Simulation summary

Q: What does HSEsol give for a neutral W vacancy (site 1 of 2) in TiW3N4 in Imm2 (32-atom cell)?
A: The density of states within about 0.4 eV of the Fermi energy is 0.160 states/eV per atom.

Task: estimate the PET-OMAD-S (machine-learned potential) result for La2PtSe in P6_3/mmc.
Answer: ΔH_f -1.52 eV/atom

Q: What does r2SCAN+rVV10 give for Ti4TaRu3Cu2 in R3m?
A: The ΔH_f is -0.43 eV/atom.

Task: estimate the DFT (PBEsol) result for rocksalt TiC.
Answer: computed band gap 0.00 eV

Task: estimate the DFT (PBEsol) result for Ti3Cu4Si2(10-10) in P-62m (thickness t = 20.9 Å).
Answer: density of states within about 0.2 eV of the Fermi energy 0.557 states/eV per atom

Q: What does DFT (PBEsol) give for Hg5Se2Te3 in I-4m2?
A: The ΔH_f is -0.14 eV/atom.

Task: estimate the hybrid DFT (HSE06) result for LaYPd2In4(010) in Amm2 (thickness t = 6.8 Å).
Answer: density of states within about 0.2 eV of the Fermi energy 0.548 states/eV per atom

Q: What does hybrid DFT (HSE06) give for the (100) surface of LaFeSi2 in Cmcm (10.3 Å film)?
A: The computed band gap is 0.00 eV.

Task: estimate the hybrid DFT (HSE06) result for Zr_Sr in Sr4YSe5 in I4/m (on 1 of 16 sublattice sites).
Answer: substitution energy 2.65 eV

Q: What does hybrid DFT (HSE06) give for Zr2CoNiPd2Ge3 in Amm2 (remark: doubtful: the cell and its end members may not have kept one structure)?
A: The energy relative to the composition-weighted average of Zr2CoPd3Ge3 and Zr2CoNi3Ge3 in their Amm2 forms is 14.69 meV per atom.

Q: What does DFT (r2SCAN) give for MnNi3Zn2(10-10) in P-3m1 (thickness t = 7.0 Å)?
A: The work function φ is 4.37 eV.

Q: What does PET-OMat-S (machine-learned potential) give for Sc4AlAs3Se3 in Pmm2?
A: The polycrystalline transverse sound velocity is 1.492 km s⁻¹ and the θ_D^el is 163.1 K.